Computed values

Crystal & Space group & Method & Magnitude of the Cl quadrupole coupling constant [MHz] & Highest ν$_{NQR}$(Cl) [MHz] \\
\hline
AuClS & P-1 & r2SCAN+rVV10 & 54.9 & 27.4 \\